Calculated properties

r²SCAN predicts that intermetallic TaIr₄Al₅ in #123 has a density of states at the Fermi level with spin-orbit coupling of 0.17 per eV per atom and a cohesive energy including spin-orbit coupling of 5.97 eV/atom. r²SCAN predicts that Ba2Au5Sn3 in Ibam has a density of states at the Fermi level with spin-orbit coupling of 0.44 per eV per atom.